Within LDA, HfWO4 (P21/c) (-1% uniaxial strain along [010]) is found to have a maximum first-shell bond length around hafnium of 2.123 Å and a mean ε_trans of 0.409 %. Within GGA-PBEsol, ordered Hf0.5Ti0.5Mo (P2/m) (at 6 GPa) is found to have a maximum first-shell bond length around hafnium of 3.190 Å and a relative volume variation of -3.094 %. MgHfSi2O7 (C2) (+1.5% uniaxial strain along [010]) was studied in GGA-PBE, where its maximum first-shell bond length around hafnium equals 2.139 Å and its mean ε_trans equals -0.462 %. Hf2SnGeO8 (Immm) (-2.4% uniaxial strain along [100]) was studied in GGA-PBEsol, where its maximum first-shell bond length around hafnium equals 2.092 Å and its mean ε_trans equals 0.789 %. Within GGA-PBE, Hf2TiN3 (C2/m) (+3.6% uniaxial strain along [001]) is found to have a maximum first-shell bond length around hafnium of 2.301 Å and a mean ε_trans of -0.908 %.